{"compound": "AlHF* → AlF* + H* on Ir(111)", "method": "r2SCAN+rVV10//rev-vdW-DF2", "remark": "this method puts whole depositions too far uphill; a bond is so stretched that an adsorbate may be little more than its pieces", "surface reaction energy ΔE, each adsorbate in its own cell [eV]": 0.12}
{"compound": "amorphous phase of InGaZnO4 (270 K/ps quench)", "system": "Zn atom (bonded to 4 O; 2.70 Å from the defect) at interstitial H (charge -1; as a hydroxyl; nearest metals Ga at 2.2 Å, Ga at 2.3 Å, Ga at 2.6 Å, Zn at 2.7 Å and Ga at 2.8 Å)", "method": "r2SCAN", "remark": "not checked against measurements; a learned potential made the glass; metals trap two of the electrons, and in HSE06 such forms are almost never as stable as charge +1; includes a lasting rearrangement of the glass; without the cell's charged background, about 0.2 eV higher per unit of positive charge; with the core hole its sign may differ", "initial-state Zn 1s core-level binding energy shift relative to the Zn average in the defect-free film [eV]": 0.36, "defect-induced initial-state shift in the Zn 1s binding energy of the same atom [eV]": 0.30}
{"compound": "gas-phase dissociative ionization e⁻ + PHMe → PMe⁺ + H + 2 e⁻", "method": "CCSD(T)//ωB97X-D3(BJ)", "remark": "not checked against measurements", "thermochemical onset at 0 K [eV]": 12.06}
{"compound": "fluorinated β-Ga2O3(010), with 11.6 F per nm²", "system": "ligand transfer F* + SiCl4 → Cl* + SiFCl3, which hands Cl to a top Ga atom (originally bonded to 3 F and 2 O; already with 1 Cl in place of as many F), 1.37 nm² cell", "method": "ωB97M-V//r2SCAN+rVV10", "remark": "r2SCAN+rVV10 missed its lab check on barriers; a lower path may exist; the surface is metastable, as it has a lower form", "Ea from the adsorbed state [eV]": 1.43, "TS energy relative to separated reactants [eV]": 0.73, "ETS − E_products(ads) [eV]": 1.92, "maximum energy climb along the path through desorption, from any state to a later one [eV]": 1.43}
{"compound": "YAG (Y3Al5O12)", "system": "Cu in an interstitial position", "method": "r2SCAN", "nearest-neighbour distance dNN of Cu (neighbour: O), charge +2 [Å]": 1.80, "nearest-neighbour distance dNN of Cu (neighbour: O), charge +1 [Å]": 1.78, "nearest-neighbour distance dNN of Cu (neighbour: O), charge 0 [Å]": 1.88}
{"compound": "gas-phase negative ion formation via e⁻ + RhH(OAc)2 → Rh(OAc)2⁻ + H", "method": "B2GP-PLYP-D3(BJ)//ωB97X-D3(BJ)", "remark": "not checked against measurements", "thermochemical onset at 0 K [eV]": 0.83}
{"compound": "rearranged model of NH2- and NH-bearing amorphous Si3N4 with HCl adsorbed at an areal density of 1.7 nm⁻²", "system": "lateral cell area of 1.16 nm²", "method": "rev-vdW-DF2//r2SCAN+rVV10", "remark": "a rebuilt layer, which a real surface needn't reach; one patch of a glass that a learned potential made", "vacuum level shift relative to the unmodified surface, referenced to the electrostatic potential deep in the slab [eV]": 0.50}
{"compound": "bare Ru(0001) surface relative to amorphous SiO2 with 4.1 OH nm⁻²", "system": "initial uptake of tricarbonyl(trimethylenemethane)ruthenium after the inhibitor benzotriazole (100 Pa; a full layer wherever it stays), partial pressure of the precursor: 10 Pa", "method": "transition-state theory on rev-vdW-DF2//r2SCAN+rVV10 (no better than guessing on published processes)", "remark": "this method missed its lab check on sticking probabilities; first steps on ideal surfaces, not a film's selectivity; one patch of a glass that a learned potential made; the reference surface relaxed to a lower form; the slab has a lower form; this approach missed its lab check on selectivity; uptake on Ru(0001) is rough; uptake on SiO2 is rough", "decadic logarithm of the uptake rate ratio r(Ru(0001))/r(SiO2) at 150 °C": 12.2, "decadic logarithm of the uptake rate ratio r(Ru(0001))/r(SiO2) at 250 °C": 11.0, "decadic logarithm of the uptake rate ratio r(Ru(0001))/r(SiO2) at 350 °C": 9.3}
{"compound": "inward diffusion of C at the Ru(0001) surface", "system": "1.7 C atoms/nm², from its most stable site up to 2.15 Å deep to that 2.15 to 4.3 Å deep", "method": "rev-vdW-DF2", "overall energy barrier without zero-point correction [eV]": 2.50, "ZPE correction to the activation energy [eV]": 0.01, "kinetic prefactor (300 °C) [s⁻¹]": 6.4e+12}
{"compound": "hafnium oxide (HfO2)", "space_group": "Pca21", "system": "F substitutional on O neighboring H in an interstitial position, ground-state configuration in each charge state", "method": "DD-r2SCAN", "remark": "the pair may not be bound; not checked against measurements", "defect relaxation volume in charge state +2 at EF = E_VBM [Å^3]": 2.6, "V_rel (q = +2, EF = CBM) [Å^3]": 6.2, "linear strain dependence of the formation energy under in-plane biaxial tension on (001), defect charge +2, Fermi level pinned at the valence band edge [meV/%]": -45, "strain derivative of the defect formation energy under uniaxial tension along [100], charge state +2, Fermi level at the VBM [meV/%]": -57}
{"compound": "intermetallic Mo3Al", "space_group": "Pm-3n", "system": "Al randomly substituted for Mo, defect-to-lattice-site ratio 12.0:100, corresponding to 16% of the molybdenum positions", "method": "r2SCAN on PBEsol geometries", "estimated relative weight of Al states in the Fermi-level PDOS [%]": 2, "estimated relative weight of Mo states in the Fermi-level PDOS [%]": 98}
{"compound": "amorphous SiO2 surface with an OH density of 4.1 nm⁻²", "system": "methoxo(methyl)bis(methylcyclopentadienyl)hafnium adsorbed on a full inhibitor layer of acetic acid (bound by AcOH + OH* → C2H3O2* + H2O; 3.4 per nm²), less one molecule per cell,, lateral cell area 1.45 nm², under 10 Pa of gas", "method": "transition-state theory on optB88-vdW//r2SCAN+rVV10", "remark": "not checked against measurements; one patch of a glass that a learned potential made; the slab has a lower form; with estimated vibrations", "base-10 logarithm of the equilibrium fractional coverage of the intact adsorbate at 250 °C, without reactions": -2.9}
{"compound": "wurtzite AlN containing 16.7 at.% yttrium relative to total cations", "system": "(0001) thin film under +2% biaxial strain, one quasirandom Al40Y8N48 supercell", "method": "PBEsol", "remark": "not checked against measurements", "a-axis lattice constant [Å]": 3.295, "c-axis lattice parameter [Å]": 4.981}
{"compound": "gas-phase negative ion formation via e⁻ + SeO3 → SeO2⁻ + O", "method": "PBE0-D3(BJ)//ωB97X-D3(BJ)", "remark": "not checked against measurements", "thermochemical onset at 0 K [eV]": 0.06}
{"compound": "an adlayer of CH3C on N-terminated ε-TaN(10-11)", "system": "1.12 nm² cell", "method": "rev-vdW-DF2", "work function Φ at 0.9 nm⁻² [eV]": 4.15, "layer-averaged Bader charge of the adsorbates at a surface density of 0.9 nm⁻² [e]": -1.11, "work function Φ at 3.6 nm⁻² [eV]": 3.81, "layer-averaged Bader charge of the adsorbates at a surface density of 3.6 nm⁻² [e]": -1.12, "work function Φ at 5.4 nm⁻² [eV]": 3.93, "layer-averaged Bader charge of the adsorbates at a surface density of 5.4 nm⁻² [e]": -0.76}
{"compound": "Si–Ge bond cleavage in SiH(GeH3)F-GeH3 (a cluster model of SiGe) by HF in aqueous solution", "system": "1 M etchant, 3 more waters treated explicitly, associative channel", "method": "r2SCAN-D4/SMD//B3LYP-D4", "remark": "this method missed its lab check; ωB97M-V's barriers for Ge and SiGe are far above those from measured etch rates", "Gibbs energy of activation at 25 °C taken as the largest increase from the reactants or any preceding minimum [kJ/mol]": 81.2, "common logarithm of the transition-state theory (TST) rate per bond per second in 1 molar etchant at 25 °C": -1.4}